DFT results

| formula | symmetry | system | method | remark | result |
|---|---|---|---|---|---|
| MoZn7 | Fm-3m | (100) surface plane, slab: large | BEEF-vdW, on RPBE's structures | - | BEEF-vdW hydrogen adsorption energy E_ads -0.34 eV |
| Ga5As3Te3 | Cm | - | HSE06 | - | computed E_gap 0.85 eV |
| Zr3BeP2 | Pnma | (103) surface plane | r2SCAN+rVV10 | - | WF 4.06 eV |
| RbMn4S8 | R-3m | - | r2SCAN | - | elongation of the equilibrium crystal habit 1; ECS flatness 2.23; Wulff area fraction of the main facet family 45 %; area-weighted mean surface energy from the Wulff construction 0.271 J m-2; nanoparticle formation energy (size 5 nm) -0.866 eV/atom |
| PbTe2 | I4/mcm | - | PBEsol | - | cell volume per atom 32.1 Å³/atom |
| HoClF2 | Pnma | - | r2SCAN+rVV10 | - | ΔEf -3.88 eV/atom |
| Hf2CoIn | C2/m | (001) surface plane, no spin | r2SCAN+rVV10 | - | WF 4.40 eV |
| Sb4SiSe8 | F-43m | (100) surface | r2SCAN+rVV10 | - | surface energy σ 0.23 J m-2 |
| Zn2AlO2N | Cmc21 | - | r2SCAN | - | B0 164 GPa |
| Ag3GeTe4 | Pm-3m | - | r2SCAN+rVV10 | - | total magnetic moment per atom 0.00 Bohr magnetons per atom |
| divanadium trioxide (V2O3) | Ibca | (111) surface plane | r2SCAN+U | with the H2O split | H2O adsorption energy at a metal or metalloid cation site -1.20 eV; cation-site adsorption energy of H2O relative to that of NH3 -0.10 eV |
| W5N6 | P63/mcm | interstitial Be | r2SCAN | - | Be–host binding energy for a single guest atom -1.21 eV; change in cell volume induced by one extra beryllium atom 2.3 Å^3; difference in total cell magnetic moment (with minus without one interstitial Be atom) 0.00 μB |
| CaCo3V4O12 | P1 | - | r2SCAN+U | - | G-modulus 102 GPa; E 264 GPa |
| PbMgO3 | R3c | (11-20) surface plane | r2SCAN | - | surface energy σ 1.31 J m-2 |
| wolfram (W) | - | (110) surface plane | RPBE | - | Ead of O using RPBE -1.46 eV; Ead of C using RPBE 1.10 eV; RPBE adsorption energy difference E_ads(C) − E_ads(O) 2.56 eV |
| LiMoO2(PO4) | Pna21 | - | r2SCAN | - | STH level depth 1.97 eV; stabilisation energy of the self-trapped hole relative to the delocalised hole 0.771 eV |
| Ni3Zn22 | C2/m | - | r2SCAN | - | G-modulus 59 GPa; E 151 GPa |
| CaLa2Rh4Ge3 | P-4m2 | - | r2SCAN | - | B0 113 GPa |
| K2(NO2)(NO3) | Cm | - | HSE06 | - | computed direct band gap 4.53 eV |
| TaFe2B2 | Cmmm | - | r2SCAN+rVV10 | - | ΔEf -0.39 eV/atom |
| magnesium dihydride (MgH2) | Pbca | - | r2SCAN+rVV10 | - | computed E_gap 2.57 eV |
| Mg4VO5 | I4/m | - | r2SCAN+U | - | O vacancy formation energy E_vac at the surface 6.44 eV |
| CaSmAlO4 | I4mm | (100) surface plane | r2SCAN | - | surface energy σ 1.47 J m-2 |
| Cu2ZnSiTe4 | I-4 | - | the study of doping limits (r2SCAN, against HSE06's band edges) | - | VBM-referenced Fermi energy at the hole-doping limit -0.07 eV; n-type Fermi-level limit below EC 0.82 eV; higher of the two doping limits, each measured into the gap from its band edge 0.82 eV |